Computed values

According to r²SCAN, HB4O5F3 (P1) has a magnetic moment of 0.00 μB per atom.
According to r²SCAN, LiAs (P2_1/c) has a magnetic moment of 0.00 μB per atom.
According to r2SCAN+rVV10, HgZn3Te4 (P-43m) has a magnetic moment of 0.00 μB per atom.
According to r²SCAN, Th5SbTe4 (I4/m) has a magnetic moment of 0.00 μB per atom.
At the r²SCAN level, Lu2InH2 (I4/mmm) shows a magnetic moment of 0.00 μB per atom.
According to r²SCAN, BaB2C5 (Pm) has a magnetic moment of 0.00 μB per atom.
At the r2SCAN+rVV10 level, LuAgTe2 (P3m1) shows a magnetic moment of 0.00 μB per atom.
According to r²SCAN, Cs2LuF5 (Amm2) has a magnetic moment of 0.00 μB per atom.